Computed values

crystal & space group & functional & result \\
\hline
triclinic Mn$_7$V(PO$_4$)$_{12}$ & P1, #1 & r2SCAN+U & magnetic moment 0.09 μ_B/atom \\
Nb2Si & Pnma & r2SCAN & heat of formation -0.65 eV atom⁻¹ \\
monoclinic BiGeTe$_3$ & P2$_1$/m, #11 & HSE06 & computed E$_g$^SOC 0.00 eV \\
monoclinic Cs$_2$Ba$_2$TeO$_6$ & C2/m, #12 & r2SCAN shifted to the HSE06 gap & n(589 nm, E ⊥ ab) 1.77; n (E ∥ a, λ = 589 nm) 1.80; b-axis refractive index at 589 nm 1.81 \\
ZrNiRhPt & Pmmm & r2SCAN & density of states at the Fermi level 0.47 per eV per atom \\
Ba2AuZn & Amm2 & r2SCAN & single-crystal elastic constant C11 39.4 GPa; single-crystal elastic constant C12 25.8 GPa; single-crystal elastic constant C13 22.5 GPa; single-crystal elastic constant C22 33.9 GPa; single-crystal elastic constant C23 18.3 GPa; single-crystal elastic constant C33 23.8 GPa \\
monoclinic Tl$_3$Bi$_2$InS$_6$ & C2/m, #12 & r2SCAN+rVV10 & zz component of the Bi electric-field-gradient tensor in its principal axis system 3.05 ×10²¹ V/m²; (V$_{xx}$ − V$_{yy}$)/V$_{zz}$ at the Bi site 0.17; Bi quadrupolar coupling constant C$_Q$ (absolute value) 31.1 MHz; highest Bi NQR frequency 5.18 MHz; zz component of the In electric-field-gradient tensor in its principal axis system 2.46 ×10²¹ V/m²; (V$_{xx}$ − V$_{yy}$)/V$_{zz}$ at the In site 0.47 \\
rhombohedral KLaTeS & R3m, #160 & r2SCAN+rVV10 & computed minimum direct band gap with spin-orbit coupling 2.37 eV \\
monoclinic Sc$_2$Ti$_2$O$_7$ & C2/m, #12 & r2SCAN & Pugh ratio (K/G) 2.85; longitudinal elastic wave velocity (v$_l$) 7.93 km/s; shear wave velocity 3.88 km/s; average acoustic velocity 4.36 km/s; Debye temp. 550 K; minimum lattice thermal conductivity 1.6 W/mK \\
orthorhombic CaZnSi & Pnma, #62 & r2SCAN & volume per atom 19.7 Å³ per atom \\
barium manganese indium selenide Ba2MnInSe5 & Cmc2_1, No. 36 & r2SCAN+rVV10 & worst-axis resistivity scaling figure of merit ρ$_0$ × λ 573 ×10⁻¹⁶ Ω m²; spin polarization of the current 100 % \\
La5In2Ge & Pbam & r2SCAN & Bader volume averaged over La sites 27.8 Å^3; Bader volume averaged over In sites 40.4 Å^3; Bader volume averaged over Ge sites 34.9 Å^3 \\
monoclinic Ba$_2$Au$_2$In & C2/c, #15 & r2SCAN & Bader volume averaged over Ba sites 28.8 Å^3; Bader volume averaged over Au sites 31.5 Å^3; Bader volume averaged over In sites 32.7 Å^3 \\
orthorhombic La$_3$Fe$_2$Ga$_9$ & Immm, #71 & r2SCAN & gallium 4s occupation number per atom 1.0; occupied Ga 4s band centre relative to E$_F$ -6.58 eV; gallium 4p occupation number per atom 2.1; occupied Ga 4p band centre relative to E$_F$ -3.07 eV \\
orthorhombic C$_{12}$H$_{12}$GdNaO$_{12}$ & C222$_1$, #20 & r2SCAN+rVV10 & minimum hydrogen–oxygen bond distance d$_{min}$ 0.97 Å; minimum hydrogen–carbon bond distance d$_{min}$ 1.08 Å; minimum carbon–oxygen bond distance d$_{min}$ 1.25 Å; shortest C–C bond length 1.38 Å; minimum gadolinium–oxygen bond distance d$_{min}$ 2.31 Å; minimum sodium–oxygen bond distance d$_{min}$ 2.31 Å \\
monoclinic Sr$_6$Pd$_5$O$_{15}$ & C2, #5 & r2SCAN & conduction-band density-of-states effective mass 5.4 m_e; effective density of states for electrons at T = 300 K 3.2e+20 per cm³; energy difference between the first and second conduction bands 0.03 eV; hole effective mass 48 m_e; m$_h$* (DOS) 18 m_e; N$_V$ (300 K) 1.9e+21 per cm³ \\
tetragonal La$_2$AuGa$_3$Al$_4$ & P$\bar{4}$m2, #115 & r2SCAN & ε$_2$ at 0.5 eV excluding the intraband (Drude) term 71; ε$_2$ at 0.75 eV excluding the intraband (Drude) term 55; ε$_2$ at 1 eV excluding the intraband (Drude) term 50; ε$_2$ at 1.25 eV excluding the intraband (Drude) term 41; ε$_2$ at 1.5 eV excluding the intraband (Drude) term 33; ε$_2$ at 2 eV excluding the intraband (Drude) term 28 \\
tetragonal YbHfRh$_2$ & P4/mmm, #123 & r2SCAN & real part of the dielectric constant at a wavelength of 633 nm -3.4; imaginary part of the dielectric function at 633 nm 13 \\
C12H10CdN2O4 & I4122 & r2SCAN+rVV10 & Bader volume averaged over N sites 13.1 Å^3; Bader volume averaged over H sites 6.0 Å^3; Bader volume averaged over Cd sites 14.8 Å^3; Bader volume averaged over C sites 10.3 Å^3; Bader volume averaged over O sites 17.6 Å^3 \\
monoclinic Ba$_2$Rh$_2$In$_3$ & C2/m, #12 & r2SCAN & CIELAB lightness L* 75; a* 0.00; CIE b* -2; chroma (C*$_{ab}$) 2 \\
tetragonal GdCr$_4$Al$_8$ & I4/mmm, #139 & r2SCAN & density of states at the Fermi level 0.27 per eV per atom \\
orthorhombic Pb$_2$CdPtO$_6$ & Cmmm, #65 & r2SCAN & net magnetization 0.010 T; DOS spin polarization at E$_F$ -41 % \\
tetragonal Li$_2$Sr$_4$Si$_4$ON$_8$ & P4/mnc, #128 & r2SCAN & minimum silicon–nitrogen bond distance d$_{min}$ 1.72 Å; minimum lithium–oxygen bond distance d$_{min}$ 1.77 Å; minimum strontium–oxygen bond distance d$_{min}$ 2.53 Å \\
orthorhombic ScZn$_2$In & Amm2, #38 & r2SCAN & scandium 3d occupation number per atom 2.2; occupied Sc 3d band centre relative to E$_F$ -1.77 eV; zinc 3d occupation number per atom 10; occupied Zn 3d band centre relative to E$_F$ -7.59 eV; indium 5s occupation number per atom 1.3; occupied In 5s band centre relative to E$_F$ -6.21 eV \\